Computed values

Task: estimate the DFT-r2SCAN result for defect complex of W_Ga and F near the interface of amorphous Al₂O₃ on amorphous InGaZnO₄ (2.4 Å into the amorphous InGaZnO4 from interface 1) (remark: one site in one model; includes a wider rearrangement of the stack; not checked against measurements).
Answer: binding energy (positive if bound) relative to interstitial F 6.3 Å into the amorphous InGaZnO4 (Fermi level at the VBM of amorphous InGaZnO4) 1.65 eV